DFT results

ωB97X-D3(BJ) run on the gas-phase protolysis NiCp(NO) + CH3OH → Ni(CH3O)(NO) + CpH (remark: spin-contaminated) finished: activation entropy at 298 K and 1 bar (from separated reactants, singlet path) = -135.2 J/(mol K), zero-point contribution to the activation enthalpy (from separated reactants, singlet path) = -11.7 kJ/mol